Task: estimate the HSE06 (partly with r²SCAN force constants) + T-matrix and Boltzmann transport result for Mg on Zr's site in monoclinic ZrO2 (P21/c) (charge -2, no free-carrier scattering, averaged over directions) (remark: the same calculation in r2SCAN missed its lab check on dopants that give free carriers; the defect's scattering is probably a little low; the host's anharmonic force constants fit less well than usual).
Answer: 300 K lattice thermal conductivity at a defect density of 1E17 cm-3 11.1 W/(m·K), lattice thermal conductivity (LTC) with 1 × 10^18 defects/cm^3 at room temperature 11.1 W/(m·K), lattice thermal conductivity (LTC) with 1 × 10^19 defects/cm^3 at room temperature 10.9 W/(m·K), κ_latt(300 K) at a defect concentration of 1×10²⁰ cm⁻³ 9.55 W/(m·K) and phonon thermal conductivity at room temperature and a defect density of 1 × 10²¹ cm⁻³ 5.57 W/(m·K)

Q: What does HSE06 (partly with r²SCAN force constants) + T-matrix and Boltzmann transport give for Se on C's site in 4H-SiC (P63mc) (4H polytype, hexagonal (h) C site, charge +2, no free-carrier scattering, averaged over directions) (remark: the same calculation in r2SCAN missed its lab check on dopants that give free carriers; the defect's scattering is probably a little low)?
A: The 300 K lattice thermal conductivity at a defect density of 1E17 cm-3 is 468 W/(m·K), the lattice thermal conductivity (LTC) with 1 × 10^18 defects/cm^3 at room temperature is 444 W/(m·K), the lattice thermal conductivity (LTC) with 1 × 10^19 defects/cm^3 at room temperature is 347 W/(m·K) and the κ_latt(300 K) at a defect concentration of 1×10²⁰ cm⁻³ is 185 W/(m·K).